Computed values

SrAgO2 [C2/m] by r2SCAN => lattice constant a 7.231 Å, lattice constant b 9.510 Å, lattice constant c 3.586 Å, density 6.127 g/cm³, mean distance to the nearest neighbour 2.172 Å, β of the conventional cell 90.76 °
Ga3AlN2P2 [P3m1], uniaxial strain ∥ [11-20]: +1.5% by PBEsol => lattice constant a 3.498 Å, lattice constant c 11.63 Å, density 4.346 g/cm³, mean distance to the nearest neighbour 2.046 Å, shortest distance from P to its first shell of neighbours 2.259 Å, longest distance from P to its first shell of neighbours 2.352 Å